DFT results

Crystal	Space group	Case	Method	Remark	Result	experiment
orthorhombic Cu2SiS3	Cmc2_1	-	HSE06+SOC	-	theoretical largest energy gap near the Fermi level 2.500 eV; theoretical E_gap (HOMO-LUMO) 2.500 eV	Cu2SiS3 (phase not stated): band gap = 2.56 eV
cubic CaSiF6	Fm-3m	neutral Si vacancy (V_Si), relative to the pure elements, supercell of 32 atoms	MACE-MPA-0 (machine-learned potential)	-	formation enthalpy 21.15 eV	-
rhombohedral YBr3	R-3	2D sheet, 3 monolayers	HSE06+D3(BJ)	-	theoretical min. direct gap 5.275 eV; hole effective mass mh* harmonically averaged over directions 4.319 m_e	-
hexagonal Hf6ZrTi2	P6/mmm	(10-10) surface, 16.8 Å thick film	PET-OMAD-S (machine-learned potential)	-	γ_surf 2.02 J/m2	-
Rb2AgCl7	C2/m	-	DFT-PBEsol	without LO-TO splitting	highest phonon wavenumber at q = 0 (without LO–TO splitting) 354 cm-1	-
cubic MoAl12	Im-3	Co replacing Al (Co_Al), 4.17% Co substitution	vdW-DF2	doubtful: this method may have relaxed the cell to another structure than the given one	average DOS within approximately ±0.4 eV of the Fermi level 0.426 states/eV per atom	-
tetragonal Zr2Ir2NiCuAl2	P-4m2	-	r2SCAN+rVV10	-	average DOS within approximately ±0.4 eV of the Fermi level 0.605 states/eV per atom	-
tetragonal MgPd5Zn2	I4/mmm	(100) surface, 8.2 Å thick film	DFT-r2SCAN	-	average DOS within approximately ±0.2 eV of the Fermi level 0.232 states/eV per atom	-
polar orthorhombic ZrO2	-	Cd replacing Zr (Cd_Zr), 25% Cd substitution	PBEsol+SOC	-	net spin magnetization integrated over the cell 1.999 μB; maximum site-projected spin moment 0.446 μB; highest atom-resolved orbital moment mL in absolute value 0.007 μB	-
tetragonal AgIn5	I4/mcm	-	DFT-r2SCAN	-	average DOS within approximately ±0.4 eV of the Fermi level 0.376 states/eV per atom	-
L12 VPd3	-	(111) surface, 8.9 Å thick film	DFT-r2SCAN	-	maximum site-projected spin moment 2.118 μB	-
Fe3Co2Pt4	C2/m	(001) surface, 15.0 Å film	BEEF-vdW	-	theoretical E_gap 0.00 eV	-
monoclinic MnCo2Se6	C2/m	-	r2SCAN+rVV10	-	average DOS within approximately ±0.2 eV of the Fermi level 0.438 states/eV per atom; spin polarization ratio near the Fermi energy 0.95 %; Hill shear modulus 21.51 GPa; VRH Young's modulus 56.77 GPa; maximum site-projected spin moment 3.186 μB; Poisson's ratio from the Hill-averaged bulk and shear moduli 0.320	-
monoclinic Ag3O4	P2_1/c	-	vdW-DF-C09	-	E_form -0.17 eV per atom	-
rhombohedral Ti2PdN	R-3m	(11-20) surface, 4.4 Å thick film	HISS	-	vacuum work function 3.61 eV	-
V2WRh	P4/mmm	(110) surface, 8.6 Å film	DFT (LDA)	-	vacuum work function 4.65 eV	-